DFT results

CuGa₄ (Cmcm, No. 63)
functional: r²SCAN
shear modulus: 23.2 GPa
Young's modulus: 63.1 GPa
Poisson ratio: 0.36
density: 6.71 g/cm³
hydrostatic bulk modulus: 74.4 GPa
universal anisotropy index: 1.5

H₂Na₂Se (C2/c, No. 15)
functional: r²SCAN
volume: 16.4 Å³/atom